Formula	Functional	Remark	E$_{a}$ from the adsorbed reactant [eV]
Mo(NH$_{3}$)F$_{3}$(ad) → Mo(NH$_{2}$)F$_{3}$(ad) + H(ad) on β-Mo$_{2}$N(001) (Mo/N-terminated)	RPBE//rev-vdW-DF2	-	0.89
splitting of surface-bound NH into adsorbed hydrogen and nitrogen atoms on Ni/Si-terminated NiSi(111)	optB88-vdW//rev-vdW-DF2	the same calculation in rev-vdW-DF2 missed its lab check	1.47
CH$_{2}$CHCHCH* dissociation to CHCHCHCH* + H* at the (110) surface of molybdenum	r2SCAN+rVV10//rev-vdW-DF2	the same calculation in rev-vdW-DF2 missed its lab check	0.33
the reaction CC(O)CHCO* → CHC(C)O* + CO* on Rh(211)	optB88-vdW//rev-vdW-DF2	the same calculation in rev-vdW-DF2 missed its lab check	0.55